{"compound": "Fe4Si3Ge3", "space_group": "C222", "system": "+1.5% uniaxial strain along [001]", "method": "DFT-r2SCAN", "longest Fe–neighbour distance in the first coordination sphere [Å]": 2.920, "mean transverse normal strain [%]": -0.337}
{"compound": "tetragonal Hf2ZrSiS8", "space_group": "P-42m", "method": "DFT-PBEsol", "mean atomic volume [Å^3/atom]": 18.9}